DFT results

Task: estimate the AM05 result for Sn2NaKCl6 (R3) (remark: doubtful: it includes the strain energy of another functional's geometry).
Answer: formation energy -1.34 eV per atom

Q: What does AM05 give for ordered Hf0.5Zr0.5Mo2 (F-43m)?
A: The formation energy is -0.14 eV per atom.

Task: estimate the rVV10 result for Hg4SiGe3Te4 (P3m1).
Answer: formation energy 0.01 eV per atom

Task: estimate the r2SCAN result for Ga3AlCo4Y2 (Amm2).
Answer: formation energy -0.36 eV per atom

Q: What does r2SCAN-L give for Al2InNSb2 (Cm)?
A: The formation energy is -0.30 eV per atom.

Q: What does RPA@r2SCAN give for MoNb2Ti (Fm-3m)?
A: The formation energy is -0.01 eV per atom.

Q: What does MACE-MPA-0 (machine-learned potential) give for Nb7Pt (I4/mmm)?
A: The formation energy is -0.19 eV per atom.

Q: What does RPA@r2SCAN give for ordered Ti2In0.5Ga0.5 (C2/m) (remark: doubtful: it includes the strain energy of another functional's geometry)?
A: The formation energy is -0.27 eV per atom.